Computed values

* tetragonal Ru-Ir-Cu compound RuIrCu [P4/nmm, tetragonal]: MACE-MPA-0 (machine-learned potential) lowest Γ-point phonon frequency excluding acoustic modes (imaginary reported as negative) 78.78 cm^-1
* hexagonal Sr-Pt-In compound SrPtIn [P6̄2m, hexagonal]: DFT-PBEsol lowest Γ-point phonon frequency excluding acoustic modes (imaginary reported as negative) 62.62 cm^-1